1. Bi4 Mg1 Te7 (space group #164): DFT (r2SCAN) calculated Kane parameter E_p for the transition across the lowest direct bandgap 0.35 eV
2. Cu1 Mn1 Ni1 O4 (space group #95): r2SCAN+U calculated Kane parameter E_p for the transition across the lowest direct bandgap 0.12 eV, calculated offset of the absorption edge above E_g 0.15 eV, refractive-index anisotropy at 589 nm 0.306, 589 nm refractive index 2.89
3. Zn2SnO4 (space group R-3): DFT (r2SCAN) calculated Kane parameter E_p for the transition across the lowest direct bandgap 0.26 eV
4. Al4 O15 Sr6 Y2 (space group #5): DFT (r2SCAN) calculated Kane parameter E_p for the transition across the lowest direct bandgap 0.31 eV
5. Al4 C2 S1 Se1 (space group #156): DFT (r2SCAN) calculated Kane parameter E_p for the transition across the lowest direct bandgap 0.27 eV
6. wollastonite-type calcium metagermanate: DFT (r2SCAN) calculated Kane parameter E_p for the transition across the lowest direct bandgap 0.52 eV
7. Nd3NS3 (space group Pnma): DFT (r2SCAN) (remark: 4f levels left out) calculated Kane parameter E_p for the transition across the lowest direct bandgap 0.00 eV
8. bismuth oxyfluoride (space group #57): DFT (r2SCAN) calculated Kane parameter E_p for the transition across the lowest direct bandgap 0.00 eV
9. Cu1 In2 P1 Se2 (space group #119): DFT (r2SCAN) calculated Kane parameter E_p for the transition across the lowest direct bandgap 3.24 eV
10. Cu2 Mg1 Si1 Te4 (space group #121): DFT (r2SCAN) calculated Kane parameter E_p for the transition across the lowest direct bandgap 5.33 eV
11. ScGaN2 (space group Pmc21), gap: HSE06, wavelength: 589, thickness: 500: DFT (r2SCAN) calculated Kane parameter E_p for the transition across the lowest direct bandgap 1.69 eV
12. Cd1 Hg1 Mg2 S4 (space group #121): r2SCAN+rVV10 calculated Kane parameter E_p for the transition across the lowest direct bandgap 5.42 eV
13. Cu5 I6 Li1 (space group #5): DFT (r2SCAN) calculated Kane parameter E_p for the transition across the lowest direct bandgap 4.57 eV
14. Cd1 Ge1 Te4 Tl2 (space group #121), gap: HSE06, wavelength: 589, thickness: 500: DFT (r2SCAN) calculated Kane parameter E_p for the transition across the lowest direct bandgap 0.00 eV
15. zinc metagermanate ilmenite: DFT (r2SCAN) calculated Kane parameter E_p for the transition across the lowest direct bandgap 0.00 eV
16. Cd2SiO4 (space group R-3): DFT (r2SCAN) calculated Kane parameter E_p for the transition across the lowest direct bandgap 0.00 eV
17. In1 S6 Sb3 (space group #36): r2SCAN+rVV10 calculated Kane parameter E_p for the transition across the lowest direct bandgap 0.89 eV
18. Cu2CdSiTe2S2 (space group Fmm2), gap: HSE06, wavelength: 589, thickness: 500: DFT (r2SCAN) calculated Kane parameter E_p for the transition across the lowest direct bandgap 0.00 eV
19. cupromolybdite (Cu3Mo2O9): r2SCAN+U calculated Kane parameter E_p for the transition across the lowest direct bandgap 0.03 eV, calculated offset of the absorption edge above E_g 0.10 eV, refractive-index anisotropy at 589 nm 0.121, 589 nm refractive index 2.39
20. orthorhombic ZnGeN2 (space group Pna21): DFT (r2SCAN) calculated Kane parameter E_p for the transition across the lowest direct bandgap 3.15 eV